According to r2SCAN meta-GGA, CdHgZnTe$_{3}$ (I4mm, No. 107) (at 1 GPa) has a DOS within ~0.2 eV of E$_{F}$ of 0.427 states/eV per atom.

According to r2SCAN meta-GGA, Ba$_{2}$CuPd$_{3}$Zn$_{4}$ (C222, No. 21) (-1% uniaxial strain along [100]) has a DOS within ~0.2 eV of E$_{F}$ of 0.453 states/eV per atom, a strain energy of 0.319 meV per atom and a uniaxial stress (tension positive) of -0.349 GPa.

According to r2SCAN meta-GGA, In2Ga2BAs5 (R3m) (-3% biaxial strain in the (0001) plane) has a DOS within ~0.2 eV of E$_{F}$ of 0.028 states/eV per atom, a strain energy of 19.71 meV per atom and a mean biaxial stress (tension positive) of -4.713 GPa.

At the r2SCAN meta-GGA level, La2Ag3Al4Ge (P-4m2) shows a DOS within ~0.2 eV of E$_{F}$ of 0.381 states/eV per atom.

According to r2SCAN meta-GGA, ThCr2Si2-type BaPd$_{2}$As$_{2}$ (at 4.5 GPa) has a DOS within ~0.2 eV of E$_{F}$ of 0.407 states/eV per atom.

At the r2SCAN meta-GGA level, NbPd2 (Immm) (at 9 GPa) shows a DOS within ~0.2 eV of E$_{F}$ of 0.564 states/eV per atom and a mean Fermi velocity ⟨v$_{F}$⟩ of 6.005 10⁵ m/s.

According to PBEsol+SOC, ZrCoGa$_{5}$ (P4/mmm, No. 123) (on the lattice of LuCoGa5) has a DOS within ~0.2 eV of E$_{F}$ of 0.395 states/eV per atom.

At the r2SCAN meta-GGA level, CuTa2Sb3 (P-4m2) shows a DOS within ~0.2 eV of E$_{F}$ of 0.536 states/eV per atom.